PBE0-D3(BJ)//ωB97X-D3(BJ) gives the gas-phase ligand exchange BCl3 + BH3 → BHCl2 + BH2Cl (remark: not checked against measurements) a TS enthalpy at 298 K relative to separated reactants (singlet pathway, step 1 of 2) of -16.6 kJ mol⁻¹. harmonic transition-state theory on rev-vdW-DF2 gives the reaction Al(CH3CH(CH2)CH3)2F* → Al(CH3CH(CH2)CH3)2* + F* on Al/Co-terminated CoAl(110) (remark: this method missed its lab check on barriers; only an estimate, as no saddle converged) a lg(k_fwd/s⁻¹) at 200 °C of 6.2, a lg(k_fwd/s⁻¹) at 300 °C of 7.5, a lg(k_fwd/s⁻¹) at 400 °C of 8.3, a log10 of the reverse rate coefficient in s⁻¹ per surface site at 300 °C, for unit coverages of the reacting species of 11.1 and a log10 of the reactive sticking coefficient at 300 °C of 0.0. HSE06 predicts that the Ir_Si defect in beta-Si₃N₄ (net spin 0 μB at charge -3 and 1 μB at charge -4) (remark: an unsure charge correction) has a mass-weighted lattice relaxation ΔQ between the -3 and -4 charge states of 3.94 amu^½ Å and a largest shift in atomic position between the relaxed -3 and -4 charge states of 0.25 angstrom. PBEsol + Landauer transport predicts that the fcc Rh(111)/Rh(111) interface with 7.1 × 10¹⁴ O atoms/cm² between the two sides (listed from the bottom up, close-packed rows parallel, the two leads aligned) (remark: the same calculation in r2SCAN missed its lab check on sharp joins of pure metals; an idealized interface; a lower structure may exist) has a specific resistance of 0.319 fΩ m², an electron reflection coefficient R (mean) of 40.8 % and an area-normalized Landauer conductance of 1.282 ×10¹⁵ S/m². PBEsol on HSE06 geometries gives the Va_P–Va_In complex in InP (charge +1, spin 1/2, about Cs symmetry) a total spin-up minus spin-down population of the In atoms of 0.07 electrons and a total spin-up minus spin-down population of the P atoms of 0.93 electrons. harmonic transition-state theory on rev-vdW-DF2 gives the reaction C2H5* → CH3CH* + H* on Si-terminated Mo5Si3(110) (remark: this method missed its lab check on barriers; the barrier may be too low, as DFT didn't follow the whole path) a lg(k_fwd/s⁻¹) at 200 °C of 6.0, a lg(k_fwd/s⁻¹) at 300 °C of 7.1, a lg(k_fwd/s⁻¹) at 400 °C of 8.0 and a log10 of the reverse rate coefficient in s⁻¹ per surface site at 300 °C, for unit coverages of the reacting species of 5.9. a collision-limit estimate on CCSD(T)//PBE0-D3(BJ) gives the gas-phase reaction InCl(OH)2 → In(OH)2 + Cl (remark: not checked against measurements) a log10 of an upper bound on the high-pressure rate constant in s⁻¹ at 200 °C of -23.5, a log10 of an upper bound on the high-pressure rate constant in s⁻¹ at 300 °C of -16.4 and a log10 of an upper bound on the high-pressure rate constant in s⁻¹ at 400 °C of -11.5. PBE0-D3(BJ)//ωB97X-D3(BJ) gives the gas-phase dissociative ionization e⁻ + InMe2(OPh) → InMe(OPh) + CH3⁺ + 2 e⁻ (remark: not checked against measurements) an Eth (thermochemical, 0 K) of 12.56 eV. RPBE + Boltzmann transport with electron-phonon scattering gives PtBa (#194) (remark: the same calculation in r2SCAN missed its lab check on Hall coefficients for a constant mean free path) an ordinary RH at 295 K (H ∥ a, low-field limit, negative if electron-like) of 22.9 ×10⁻¹⁰ m³/C, an ordinary part of the weak-field Hall coefficient at 295 K for H//c (RH < 0 if electron-like) of 22.2 ×10⁻¹⁰ m³/C, a directional mean of the ordinary Hall coefficient for ωcτ ≪ 1 at 295 K (RH < 0 for electrons) of 22.7 ×10⁻¹⁰ m³/C and a phonon-limited Hall mobility at 295 K from direction-averaged transport coefficients of 72 cm²/(V s). transition-state theory on ωB97M-V//PBE0-D3(BJ) gives the gas-phase reaction SnH3Me → SnH2 + CH4 (remark: not checked against measurements) a log10(k∞/s⁻¹) at 200 °C of -12.8, a log10(k∞/s⁻¹) at 300 °C of -8.1 and a log10(k∞/s⁻¹) at 400 °C of -4.9. rev-vdW-DF2 gives the C(C)CCHCHCH ring adsorbed on Ru(0001) a shortest C–Ru bond length between adsorbate and surface of 2.02 angstrom, a longest C-C bond length in the adsorbate of 1.49 angstrom and a C–H bond length in the adsorbate of 1.09 angstrom. HSE06 on r2SCAN+rVV10 geometries gives antipolar Hf₀.₅Zr₀.₅O₂ (orthorhombic, Pbca, No. 61) with cation-site occupancies of 6.25% La and 3.12% Ge and a compensating O-site vacancy fraction of 1.56% (stress-free, one quasi-random Zr15Hf14La2GeO63 cell) (remark: not checked against measurements) a computed band gap Eg (counting any defect levels) of 5.26 eV. GGA-PBEsol gives tetragonal (P42/nmc) Hf0.5Zr0.5O2 with Ca on 3.12% of the cation sites, compensating vacancies on 1.56% of the O sites and uncompensated vacancies on 3.12% of the O sites (stress-free, one quasi-random Zr16Hf15CaO61 cell) (remark: the same calculation in r2SCAN+rVV10 missed its lab check; the tetragonal cell is distorted, and is tetragonal only on average; functionals disagree widely; the atoms moved further after the cell was relaxed, which leaves some stress) a direction-averaged clamped-strain static permittivity of 58.9, a minimum principal value of the static relative permittivity tensor at fixed strain of 22.8, an intermediate principal static κ at fixed strain of 59.2 and a maximum principal value of the clamped static dielectric tensor (constant strain) of 94.8. LDA gives rutile-type TiO₂ with 1 Ta on the Ti sublattice and 1 N on the O sublattice per 8-formula-unit cell (lowest arrangement found, stress-free, space group Cm, the ideal rutile cell's axes a ≤ b) (remark: not checked against measurements; undoped rutile TiO2 comes out much too soft; includes local shifts around the defects) an average polar shift of Ti in the a direction of 0.005 angstrom, an average polar shift of Ti in the b direction of 0.005 angstrom, a c component of the average Ti polar displacement of 0.004 angstrom and a formal-charge ionic polarization of 2.2 μC cm⁻². r2SCAN+rVV10 gives the etch step *AlCl + HCl(g) → *AlCl-Cl + H (on 1 Cl) (HCl splitting its H-Cl bond) on chlorinated α-Al2O3(0001), with 5.1 terminal Cl and 5.1 bridging OH per nm² (1.37 nm² cell) (remark: not checked against measurements) an energy barrier from the adsorbed reactants to the transition state of 0.53 eV, a transition-state energy minus the sum of the isolated reactant energies of 0.35 eV and an Ea,overall (largest value of later-state energy minus earlier-state energy) of 0.53 eV. rev-vdW-DF2 gives a (0 0 1)-oriented AlCu surface (#12) (outer planes as cut: AlCu/Al/Cu/Cu at depths of 0.0/0.1/1.3/1.4 Å, axes: 12.1 × 4.1 × 6.9 Å) (remark: not checked against measurements) a work function of 4.09 eV. HSE06 predicts that the Ti_Hf defect in m-HfO₂ (charge +1, spin 1/2, about C1 symmetry, nucleus: Ti with 7 O at 1.88 to 2.24 Å, part of the defect, 2.07 Å from the atom with the most spin) has a N↑ − N↓ in the atom's Voronoi cell of -0.034 electrons, a Ns↑ − Ns↓ in the atom's PAW sphere of -0.002 electrons, a p-projected spin magnetization within the atom's PAW sphere of -0.003 electrons and a d-orbital spin population in the atom's PAW sphere of -0.033 electrons. RPBE + defect scattering theory gives the C_Si defect in RhSi (#62) (remark: not checked against measurements; only the initial slope, as a whole at.% may add far less) a Tr(Δρ0)/(3c) (c → 0) of 73.6 μΩ cm per at.%. RPBE predicts that Mn at the Cu(111)/3C-SiC(111) coincidence interface with Si-terminated SiC (one solute atom per 0.72 nm², matched at 13:9 surface cells, rotated by 13.9°, SiC strained by -1.4% and -1.4%) (remark: the same calculation in r2SCAN missed its lab check; an idealized interface, with no sites tried inside the SiC; the conductor would break within itself first; includes a transfer of charge that parted faces wouldn't have) has an effect of solute on work of separation, per solute atom, Rice-Wang (positive = cohesion-enhancing, negative = embrittling), SiC-side fracture surface carrying the solute of 0.00 eV. HSE06-D3(BJ)//r2SCAN+rVV10 gives the ligand transfer O* + Htfac → O-H* + tfac* (tfac = trifluoroacetylacetonate), which hands tfac to a top Mo atom (originally bonded to 6 O) on clean α-MoO₃(010) (1.29 nm² cell) (remark: not checked against measurements; the slab may be too thin) an adsorption energy E_ads prior to reaction, with negative values for exothermic adsorption of -0.40 eV and an energy of reaction, separated reactants to product of 0.34 eV. r2SCAN ΔSCF on r2SCAN+rVV10 geometries gives a Sn atom (bonded to 3 N and C) of gaseous (tert-butyl)tris(dimethylamido)tin (Sn(tBu)(NMe2)3) (isolated molecule) (remark: its calibration, in a metal, may not carry over) a Sn 3d5/2 XPS binding energy on the vacuum scale with single-line experimental calibration of 491.23 eV. transition-state theory on ωB97M-V//r2SCAN+rVV10 predicts that the reaction O-H* + MoO2Cl2 → O-MoO2Cl* + HCl at a full inhibitor layer of acetic acid (bound by AcOH + OH* → C2H3O2* + H2O; 3.4 per nm²) on a-WO₃ with 4.1 OH/nm² (W native oxide model) (1.46 nm² cell, gas at 10 Pa) (remark: not checked against measurements; an unconfirmed saddle; one patch of a glass that a learned potential made; with estimated vibrations) has an Arrhenius activation energy at 400 °C, relative to the adsorbed state of 1.40 eV, a log10 of the rate constant from the adsorbed state in s⁻¹ at 400 °C of 2.8, a common logarithm of the rate coefficient for the reverse process (per second) at 400 °C of 7.7 and a decadic logarithm of the reaction probability per incident molecule at 400 °C of -8.7. r²SCAN predicts that polar orthorhombic (Pca21) ZrO₂ with Ce on 3.12% of the cation sites (stress-free, one quasi-random Zr31CeO64 cell) (remark: not checked against measurements) has an isotropic aggregate bulk modulus, (KV + KR)/2 of 204 GPa and a polycrystalline shear modulus in the Hill approximation of 104 GPa. detailed balance with unit sticking on r2SCAN+rVV10//rev-vdW-DF2 predicts that SiH₃N(C(CH₃)(NCH₃))(CH₃) on Ni/Si-terminated NiSi(111) (remark: the same calculation in rev-vdW-DF2 missed its lab check on binding energies; some starts fell apart, so it may be short-lived) has a lg(k_des/s⁻¹) at T = 200 °C of -7.2, a lg(k_des/s⁻¹) at T = 300 °C of -2.2 and a lg(k_des/s⁻¹) at T = 400 °C of 1.3.